Computed values

clean (0001) face of Al2O3 in the alpha phase, O atom (bonded to H and C) of intact adsorbed acetic acid, surface concentration Γ = 0.73 nm⁻²; r2SCAN ΔSCF on r2SCAN+rVV10 geometries (remark: not checked against measurements; at best metastable, as a reacted form is lower); initial-state part of the O 1s shift (relative to O bonded to H and C in gaseous AcOH): 1.89 eV
low-cristobalite SiO2(101) with surface Si–CH3 species at an areal density of 4.9 nm⁻², O atom (in O3; bonded to O, and to Si of the surface) of reacted O3 (turned into CH3O3 (with CH3 from the slab, on Si)), surface concentration Γ = 0.61 nm⁻²; r2SCAN ΔSCF on r2SCAN+rVV10 geometries (remark: its lab check passed, but had no case like this; other products may be lower); initial-state contribution to the substrate-referenced oxygen 1s binding-energy shift: 1.62 eV